Calculated properties

H₂* on Ir(111) with C5H5 preadsorbed at 2.5 nm⁻², slab cell with a surface area of 1.61 nm² / rev-vdW-DF2 / H–H bond distance in the adsorbate 0.76 Å
adsorbed H₂ on NiAl(110) (mixed Al/Ni termination, I precoverage 7.5 nm⁻²), slab cell with a surface area of 0.94 nm² / rev-vdW-DF2 / H–H bond distance in the adsorbate 0.75 Å